Calculated properties

Task: estimate the PBEsol result for Fe at the Co position (6-fold site) in CaCu5-type YCo₅ (10% Fe).
Answer: mean density of states in a window of roughly ±0.4 eV centred on EF 1.253 states/eV per atom, spin polarization near EF -66.94 %, total spin magnetic moment of the cell 15.42 μ_B and maximum atom-resolved spin moment 2.493 μ_B

Q: What does PBE give for a neutral vacant Al site in cubic RhAl₃ (Pm3̄m) (32-atom cell)?
A: The mean density of states in a window of roughly ±0.4 eV centred on EF is 0.294 states/eV per atom.

Task: estimate the PBE+SOC result for Hf at the Ti position in a sheet of TiSe₂ (25% Hf) (remark: doubtful).
Answer: mean density of states in a window of roughly ±0.4 eV centred on EF 0.234 states/eV per atom

Q: What does WC give for rhombohedral VCo₂Ni (R3̄m)?
A: The mean density of states in a window of roughly ±0.4 eV centred on EF is 0.904 states/eV per atom, the spin polarization near EF is -13.73 % and the maximum atom-resolved spin moment is 0.380 μ_B.

Q: What does PBE give for a neutral vacant Mo site in monoclinic WMoSi₄ (C2/m) (36-atom cell)?
A: The mean density of states in a window of roughly ±0.4 eV centred on EF is 0.135 states/eV per atom.

Q: What does r²SCAN+rVV10 give for a neutral interstitial Cu atom in trigonal Ga₃AsSb₂ (P3m1) (24-atom cell)?
A: The mean density of states in a window of roughly ±0.4 eV centred on EF is 0.125 states/eV per atom.

Task: estimate the PBEsol result for a neutral vacant W site in orthorhombic W₂MoSi₆ (Fmmm) (27-atom cell).
Answer: mean density of states in a window of roughly ±0.4 eV centred on EF 0.162 states/eV per atom

Task: estimate the PBEsol result for Cd substituting for Ga in zinc-blende GaBi (F-43m) (1 in 16).
Answer: mean density of states in a window of roughly ±0.4 eV centred on EF 0.148 states/eV per atom

Q: What does WC give for LiAlGe (F-43m)?
A: The mean density of states in a window of roughly ±0.4 eV centred on EF is 0.044 states/eV per atom.

Task: estimate the LDA result for Bi substituting for S (next to 3 Nb) in NbSnS2Se2 (P3m1) (1 in 8).
Answer: mean density of states in a window of roughly ±0.4 eV centred on EF 0.378 states/eV per atom

Task: estimate the vdW-DF result for cubic LaY₃Se₄ (Pm3̄m).
Answer: mean density of states in a window of roughly ±0.4 eV centred on EF 0.581 states/eV per atom, highest Γ-point phonon frequency of the simulation cell 207.6 cm⁻¹ and mixing energy relative to LaSe and YSe in the Fm3̄m structure 35.43 meV/atom

Task: estimate the BLYP result for monoclinic Ti₅MoN₆ (C2/m).
Answer: mean density of states in a window of roughly ±0.4 eV centred on EF 0.459 states/eV per atom

Task: estimate the vdW-DF-C09 result for As at the Te position (site 8 of 8) in monoclinic WMo₂SnTe₈ (Pm) (1 in 16).
Answer: mean density of states in a window of roughly ±0.4 eV centred on EF 0.473 states/eV per atom

Q: What does PBE give for orthorhombic Fe₂Co₃PtNi₂ (Fmm2)?
A: The mean density of states in a window of roughly ±0.4 eV centred on EF is 1.014 states/eV per atom, the spin polarization near EF is -46.26 % and the maximum atom-resolved spin moment is 2.648 μ_B.

Task: estimate the r²SCAN result for tetragonal Ni₃Ag₃Sn₂ (P4̄m2).
Answer: mean density of states in a window of roughly ±0.4 eV centred on EF 0.508 states/eV per atom

Task: estimate the PBE result for Sn7C (P-43m).
Answer: mean density of states in a window of roughly ±0.4 eV centred on EF 0.376 states/eV per atom

Task: estimate the PW91 result for Sb at the Mo position in hexagonal TaMoS₂Se₂ (P6̄m2) (under -3% of biaxial strain in the (0001) plane (on the ordered crystal's own axes), 1 in 4) (remark: doubtful).
Answer: mean density of states in a window of roughly ±0.4 eV centred on EF 0.585 states/eV per atom

Task: estimate the LDA result for rhombohedral SiSn (R3m).
Answer: mean density of states in a window of roughly ±0.4 eV centred on EF 0.116 states/eV per atom

Task: estimate the PBEsol result for an ultrathin sheet of ReMoW₂S₈.
Answer: mean density of states in a window of roughly ±0.4 eV centred on EF 0.262 states/eV per atom and highest Γ-point phonon frequency of the simulation cell 433.4 cm⁻¹

Task: estimate the PBEsol result for a neutral interstitial O atom in Mo (54-atom cell).
Answer: mean density of states in a window of roughly ±0.4 eV centred on EF 0.641 states/eV per atom

Task: estimate the PBE result for a neutral vacant N site in rhombohedral Ti₂CN (R3̄m) (28-atom cell).
Answer: mean density of states in a window of roughly ±0.4 eV centred on EF 0.294 states/eV per atom

Q: What does PBEsol give for Ni at the Co position in hexagonal RhCo (P6̄m2) (under +2% of biaxial strain in the (0001) plane, 12.5% Ni)?
A: The mean density of states in a window of roughly ±0.4 eV centred on EF is 1.244 states/eV per atom, the spin polarization near EF is -11.04 %, the total spin magnetic moment of the cell is 18.7 μ_B and the maximum atom-resolved spin moment is 1.967 μ_B.

Q: What does PBEsol give for Ga substituting for Sn in SnSi3CGe3 (Pmm2) (1 in 4)?
A: The mean density of states in a window of roughly ±0.4 eV centred on EF is 0.153 states/eV per atom.

Q: What does RPBE give for Bi at the Sn position (site 3 of 4) in trigonal SnGe (P3m1) (25% Bi)?
A: The mean density of states in a window of roughly ±0.4 eV centred on EF is 0.342 states/eV per atom.